Crystal	Space group	Case	Theory	Result
PbSn2ZnTe4	P4mm	at 2 GPa	GGA-PBEsol	V/N 28.6 Å³ per atom
orthorhombic C14H9I	Pnma, No. 62	at a pressure of 1.5 GPa	vdW-DF2	calculated Eg 2.27 eV
rhombohedral AsGaCl6	R-3, No. 148	-	SevenNet-0 (machine-learned potential)	min. optical phonon freq. at Γ (imag. as negative) -173.5 cm^-1
RbMgBiCl6	P312	at 1.5 GPa	GGA-PBEsol	photon energy at which the absorption coefficient reaches 10 μm⁻¹ 4.083 eV; R at 589 nm 11.71 %; n(589 nm) 2.041; optical constant k at λ = 589 nm 0.000; n(193 nm) 1.241; optical constant k at λ = 193 nm 0.647
chromium aluminum carbide MAX phase	P63/mmc, No. 194	-	RPA@r²SCAN	formation enthalpy -0.19 eV atom⁻¹
RePd7Pt	Imm2	-	PET-OMat-S (machine-learned potential)	bulk elastic modulus 193 GPa
triclinic Mo2W	P-1, No. 2	at a pressure of 10 GPa	PET-OMAD-S (machine-learned potential)	V/N 14.9 Å³ per atom
tetragonal Cu3Au5	I4mm, No. 107	-	r2SCAN meta-GGA	mass per unit volume 15.88 g cm⁻³; average nearest-neighbor distance 2.675 angstrom; a-axis lattice constant 4.008 angstrom; lattice constant c 15.30 angstrom